Simulation summary

PET-OMAD-S (machine-learned potential) gives a neutral native Re interstitial in Re7B3 (#186) (in the boron-rich limit, using a cell of 40 atoms) a formation energy of 8.2 eV.

PBE+D3(BJ) gives a neutral Hf antisite on the Nb site (site 1 of 2) in Hf2ZrNb2S10 (#1) (30-atom cell, μi = μi(pure element)) a formation energy of -1.5 eV.

SevenNet-l3i5 (machine-learned potential) gives a neutral Sb vacancy (site 1 of 2) in CdSb2TiS6 (R3) (30-atom cell, from the pure elements) a formation energy of 1.8 eV.

MACE-MPA-0 (machine-learned potential) gives a neutral S interstitial in galena (PbS) (Fm-3m) (32-atom cell, S-rich) a formation energy of 1.5 eV.